Simulation summary

Calculations on an atomically thin sheet of trigonal CeH2O6P2 (P-3m1, #164) (1 layer) with TM yield a computed smallest direct gap of 1.450 eV.

With PET-OMat-S (machine-learned potential), we obtain for Pb replacing Bi (Pb_Bi) in trigonal Bi2Cl9Cs3 (P321, #150) (1 in 4) a substitution energy of 0.57 eV.

Calculations on a neutral As-on-In antisite (As_In) in trigonal Al4As6GaIn (P3m1, #156) (48-atom cell, from the pure elements) with HSE (remark: doubtful: it includes the strain energy of another functional's geometry) yield a formation energy of 1.72 eV.

With vdW-DF2, we obtain for the neutral Sn vacancy (V_Sn) (site 1 of 3) in trigonal HfS4Se4Sn3 (P3m1, #156) (36-atom cell) a computed widest gap near the Fermi level of 0.715 eV and a computed gap between filled and empty levels of 0.715 eV.

With DFT-LDA, we obtain for trigonal Ga2Mg3PtY3 (P31m, #157) a density of states within about 0.4 eV of the Fermi level of 0.742 states/eV per atom.

Calculations on a (10-10)-oriented film of AlInPt4Y2 (about 8 Å thick, with Ni for the outermost Pt) with HSE yield a work function of 3.49 eV.

Calculations on the tetragonal Ru2Ti3(110) surface (P4/mmm, #123) (6.5 Å film) with vdW-DF-cx (remark: doubtful: it includes the strain energy of another functional's geometry) yield a surface energy of 2.83 J/m².

With r²SCAN, we obtain for a neutral Rh interstitial in Sr2RhPt3Si4 (P-4m2) (30-atom cell) a density of states within about 0.4 eV of the Fermi level of 0.445 states/eV per atom.

With r²SCAN+SOC, we obtain for a neutral Sr-on-Pt antisite (Sr_Pt) in tetragonal Cd4Pt2Sr (P42/mnm, #136) (28-atom cell, from the pure elements) (remark: doubtful: it includes the strain energy of another functional's geometry) a formation energy of 2.29 eV.

Calculations on orthorhombic GeRu5Sc6 (Immm, #71) with GGA-PBEsol yield a bulk modulus of 147 GPa.

Calculations on the (110) surface of Sr3Bi2O (Cmcm) (7.5 Å film) with GGA-PBEsol yield a work function of 2.53 eV.

With HSE, we obtain for the neutral Ge vacancy (V_Ge) (next to 3 Ge, 5 Mo and 2 Si) in monoclinic Ge4Mo3Si2 (C2/m, #12) (27-atom cell, from the pure elements) (remark: doubtful: it includes the strain energy of another functional's geometry) a formation energy of 2.85 eV.